Computed values

When the reaction Si-O + HF → Si-F + H-O of one molecule with one Si-O bond in amorphous SiO2 (at one 1.65 Å bond picked for a low product, with the attacked Si bonded to 4 O, and the leaving O to 2 Si at an angle of 157° to the bond, with the molecule beside it, before it reacts) is calculated with r2SCAN+rVV10 (remark: a learned potential made the glass), the distance from the attacked Si to the leaving O is 1.64 Å, the distance from the attacked Si to the molecule's F is 3.23 Å, the distance from the molecule's F to the transferred H is 0.95 Å and the distance from the leaving O to the transferred H is 3.52 Å.
When a Ga atom (bonded to 5 O; 3.71 Å from the defect) at interstitial H (charge -1; as H on metal; nearest metals Ga at 1.5 Å, Ga at 2.9 Å, Ga at 2.9 Å, Ga at 3.0 Å and Ga at 3.3 Å) in a-Ga2O3 is calculated with HSE06 on r2SCAN geometries (remark: such values missed their lab check; a learned potential made the glass; usually not the lowest form at this charge; the sign means little, as η is near 1), the quadrupole coupling C_Q of ⁷¹Ga is -24.1 MHz.
When N on O's site in amorphous InGaZnO4 of low density (4.75 g/cm³) (at an O site originally bonded to Ga at 1.84 Å, Ga at 2.02 Å, In at 2.25 Å, Zn at 2.35 Å) is calculated with HSE06 (remark: a learned potential made the glass; not checked against measurements, and a related check on crystals missed; a single hole may be bound too weakly; one site in one model), the effective correlation energy U is -0.12 eV.
We ran r²SCAN on a Se-for-O substitution in alpha-alumina (net spin 1 μB at charge +3 and 0 μB at charge +2, in a metastable form at charge +3) (remark: one charge is never the lowest (negative U); such values missed their lab check) and found that its emission width at 0 K (electron capture at charge +3) is 0.70 eV.
We ran RPBE on interstitial C at the Σ23 (5 -14 3)/(-5 -13 6) asymmetric GB of bcc Mo, θ = 40.5° (site ranked 34 of 82 from the most stable by a learned potential, 0.66 solute atoms per nm²) (remark: not checked against measurements) and found that its segregation energy from its most stable site in bulk Mo (negative if bound) is -1.38 eV.
We ran HSE06 on a Si atom (bonded to 3 O at 1.64 to 1.66 Å and 1 Si at 2.32 Å; 1.4 Å from the defect's centre; 4.1 Å into the amorphous SiO2 from the interface) at an O vacancy (charge 0; 5.3 Å into the amorphous SiO2 from the interface) in a stack of SiO2 on Si(001) (remark: one small model of the interface) and found that its intrinsic-atomic-orbital (IAO) charge of Si (ground state) is 1.36 e.
When benzotriazole adsorbed on bare Si(100), with buckled dimers (p(2×2)) (coverage 0.85 per nm², intact) is calculated with r2SCAN+rVV10, the deformation energy of the surface is 1.17 eV, the deformation energy of the adsorbate is 4.16 eV, the interaction energy of the deformed adsorbate and surface is -7.56 eV and the nonlocal dispersion term of the adsorption energy is -0.44 eV.
We ran transition-state theory on r2SCAN+rVV10 on the reaction [CH3S]* + Ru(tmm)(CO)3 → [CH3S]Ru(tmm)(CO)2* + CO (Ru(tmm)(CO)3 = tricarbonyl(trimethylenemethane)ruthenium) at a full inhibitor layer of methanethiol (bound by MeSH → CH3S* + ½ H2; 6.3 per nm²) on bare Ru(0001) (1.57 nm² cell, gas at 10 Pa) (remark: not checked against measurements; an unconfirmed saddle; with estimated vibrations) and found that its Arrhenius activation energy of the reaction from the adsorbed state (250 °C) is 1.87 eV, its log10 of the prefactor of the reaction from the adsorbed state in s⁻¹ (250 °C) is 12.5, its log10 of the rate constant of the reaction from the adsorbed state in s⁻¹ (250 °C) is -5.5, its log10 of the reverse rate constant in s⁻¹ (250 °C) is 10.2 and its log10 of the reaction probability per collision (250 °C) is -18.8.
When an O atom (bonded to 3 Al at 1.83 to 1.89 Å; 2.7 Å from the defect's centre; 1.3 Å into the amorphous Al2O3 from the interface) at Sn on Ga's site with added H (charge +2; 0.5 Å into the amorphous InGaZnO4 from the interface) in a stack of a-Al2O3/a-InGaZnO4 stack is calculated with HSE06 ΔSCF (remark: atoms' shifts narrowly missed their lab check; one small model of the interface; includes a wider rearrangement of the stack; atoms move off their sites), the core-level O 1s binding-energy shift (relative to the same atom without the defect) is -0.67 eV.
When the reaction BuPO3H2 → O2P(OH)Bu* + H* (by O-H scission; BuPO3H2 = butylphosphonic acid) on hydroxylated monoclinic ZrO2(-111), with 4.5 bridging OH per nm² (1.33 nm² cell, gas at 10 Pa) is calculated with transition-state theory on r2SCAN+rVV10 (remark: this method missed its lab check on sticking probabilities; a lower path may exist; includes a rearrangement of the surface; the product can fall back, so it assumes a further step that takes 1 s; the product is barely a minimum), the log10 of the net rate per site in s⁻¹, ignoring competing reactions (150 °C) is 0.0, the log10 of the net rate per site in s⁻¹, ignoring competing reactions (250 °C) is 0.0, the log10 of the net rate per site in s⁻¹, ignoring competing reactions (350 °C) is 0.0 and the log10 of the net rate per site in s⁻¹, ignoring competing reactions (450 °C) is 0.0.
When a substitutional Sb impurity in diamond (carbon) (in its lowest form at each charge) is calculated with HSE06, the transition level above the valence band top at a hydrostatic volume change of -1.5% (+1/0) is 5.211 eV, the transition level above the valence band top at a hydrostatic volume change of +1.5% (+1/0) is 5.143 eV, the transition level above the valence band top at -2% biaxial strain in the (001) plane in the most favourable orientation (+1/0) is 5.000 eV, the transition level above the valence band top at +2% biaxial strain in the (001) plane in the most favourable orientation (+1/0) is 4.572 eV and the transition level above the valence band top at -1% strain under uniaxial stress along [110] in the most favourable orientation (+1/0) is 5.078 eV.
We ran r2SCAN+rVV10 on rev-vdW-DF2 geometries on an ordered monolayer of the phosphonic acid C4H11O3P (R-PO(OH)2 → RPO3H* + ½ H2, R = butyl) on clean Co(0001) single-crystal surface (remark: not checked against measurements; a small difference, which magnifies errors) and found that its reaction energy per added molecule (on going from 3.17 to 3.81 per nm², negative if favourable) is -2.5 eV and its reaction energy per added molecule (on going from 3.81 to 4.76 per nm², negative if favourable) is -2.2 eV.
We ran LAK on r2SCAN geometries on an O atom (neighbours In at 2.10 Å (which has 5 O), In at 2.15 Å (5 O), In at 2.21 Å (5 O), In at 2.52 Å (6 O); 2.56 Å from the defect) at an O vacancy (charge 0; the missing O was bonded to 3 In; nearest metals In at 1.5 Å, In at 2.1 Å, In at 2.5 Å, Zn at 2.8 Å and Zn at 3.3 Å) in amorphous phase of In-Ga-Zn-O with 4:2:3 cation stoichiometry (remark: such values missed their lab check; a learned potential made the glass) and found that its quadrupole coupling C_Q of ¹⁷O is -2.52 MHz and its field-gradient asymmetry η is 0.79.
We ran ωB97M-V//ωB97X-D3(BJ) on the gas-phase dissociative ionization e⁻ + BMe(NH2)2 → B(NH2)2 + CH3⁺ + 2 e⁻ (remark: not checked against measurements) and found that its thermochemical threshold energy at 0 K is 14.29 eV.
We ran r2SCAN+rVV10 on the reaction HfCl4 → HfCl3* + Cl* at a full inhibitor layer of trimethylamine (bound by NMe3 → C3H8N* + ½ H2; 3.4 per nm²), less one molecule per cell, on clean (110) facet of W (1.48 nm² cell) (remark: the inhibitors move aside, over an unknown barrier) and found that its reacting Hf-Cl distance at the transition state is 3.29 Å and its reacting Cl-W distance at the transition state is 2.51 Å.
When the gas-phase dissociation SbMe2(NCO)⁻ → SbMe2⁻ + NCO is calculated with ωB97M-V//ωB97X-D3(BJ) (remark: not checked against measurements), the dissociation energy at 0 K is 3.19 eV.